Relaxed structures from a DFT study of these cases:
- the reaction Cd* + 2 F* → Cd vacancy + CdF2(g) at a top Cd atom (originally bonded to 7 F) on CdF2(111)
- the reaction Cd* + 2 F* + 2 C2H6(g) → Cd vacancy + Cd(C2H5)2(g) + 2 HF(g) at a top Cd atom (originally bonded to 7 F) on CdF2(111)
- the etch reaction CdF2(s) + 2 C2H6(g) → Cd(C2H5)2(g) + 2 HF(g) of bulk CdF2 (Fm-3m)
- the reaction Cd* + 2 F* + 2 Zn(C2H5)2(g) → Cd vacancy + Cd(C2H5)2(g) + 2 ZnF(C2H5)(g) at a top Cd atom (originally bonded to 7 F) on CdF2(111)
- a top Cd atom (originally bonded to 7 F) carrying 1 C2H5 (the surface has 1 F fewer) on CdF2(111)

They can include metastable forms and reference structures, such as a clean host or a free molecule. Learned potentials proposed many of the starting structures, and made any amorphous part.

A molecule (4 C, 1 Cd and 10 H atoms), relaxed in r2SCAN+rVV10:
15
pbc="F F F"
Cd 0.033 0.063 -0.033
C -1.868 0.682 -0.771
C -2.279 0.012 -2.083
H -2.609 0.48 0.008
H -1.841 1.769 -0.89
H -2.341 -1.075 -1.985
H -3.26 0.356 -2.427
H -1.57 0.219 -2.887
C 1.932 -0.559 0.705
C 2.223 -0.12 2.141
H 2.696 -0.17 0.026
H 1.979 -1.648 0.623
H 2.211 0.968 2.246
H 3.207 -0.461 2.481
H 1.489 -0.515 2.846
